clean Cu(111) vs. methylated amorphous SiO₂ as a proxy for SiOCH, with Si-CH₃ and OH densities of 2.8 and 1.4 nm⁻², initial uptake of bis(diethylamino)silane after the inhibitor (dimethylamino)trimethylsilane (100 Pa; a full layer wherever it stays), 10 Pa precursor partial pressure
functional: transition-state theory on rev-vdW-DF2//r2SCAN+rVV10 (no better than guessing on published processes)
remark: this method missed its lab check on sticking probabilities; first steps on ideal surfaces, not a film's selectivity; one patch of a glass that a learned potential made; the slab may have a lower form; this approach missed its lab check on selectivity; uptake on Cu(111) may be too high; uptake on SiOCH is rough
log10 of the uptake rate on Cu(111) over that on SiOCH (150 °C): 12.9
log10 of the uptake rate on Cu(111) over that on SiOCH (250 °C): 11.9
log10 of the uptake rate on Cu(111) over that on SiOCH (350 °C): 11.2